Compound & Space group & Case & Functional & Remark & Result \\
\hline
Hf$_4$Ti$_3$IrSi$_8$ & Pm & - & GGA-PBEsol & - & atomic volume 15.4 Å³ per atom \\
Fe2RhCo & Cmcm & (001) surface, 8.3 Å film & LDA (VWN) & - & DOS near E$_F$ (about ±0.2 eV) 0.844 states/eV per atom; spin polarization near E$_F$ -60.80 %; largest single-site spin moment (m$_{max}$) 2.998 μ_B \\
ordered GaSb$_{0.25}$P$_{0.75}$ & P$\bar{4}$3m & - & r2SCAN meta-GGA & - & maximum phonon frequency at Γ (simulation cell) 341.7 cm^-1 \\
InAlPSb(11$\bar{2}$0) surface & R3m & 8.6-Å-thick slab & PW91 & - & ionization potential (IP) 4.99 eV \\
scandium tantalate (ScTaO$_4$) & I$\bar{4}$m2 & (100)-oriented surface, 5.9-Å-thick slab & GGA-PBEsol & - & electron affinity 4.09 eV \\
ordered MgTe$_{0.25}$S$_{0.75}$ & Pm$\bar{3}$m & - & HSE06@PBE & - & calculated E$_g$ 2.73 eV \\
palladium diselenide (PdSe$_2$) & Pa$\bar{3}$ & neutral selenium vacancy, 24 atoms per supercell & vdW-DF-C09 & - & DOS near E$_F$ (about ±0.4 eV) 0.579 states/eV per atom \\
WN & P3m1 & under +1.2% of biaxial strain in the (0001) plane & AM05 & - & DOS near E$_F$ (about ±0.4 eV) 0.527 states/eV per atom \\
Al$_2$NP & R3m & neutral nitrogen vacancy, 28 atoms per supercell & mBJ & doubtful & total spin magnetic moment of the cell 1 μ_B \\
8H-SiC & P63mc & P substituting for C (site 2 of 4), 12.5% P & r2SCAN meta-GGA & doubtful & total spin magnetic moment of the cell 0.200 μ_B; largest single-site spin moment (m$_{max}$) 0.015 μ_B \\
CaMgO$_4$(001) surface & P2$_1$/c & 7.7-Å-thick slab & GGA-PBEsol & - & ionization potential (IP) 4.57 eV \\
In$_4$AlN$_2$Sb$_3$ & Cm & - & r2SCAN meta-GGA & - & DOS near E$_F$ (about ±0.4 eV) 0.219 states/eV per atom \\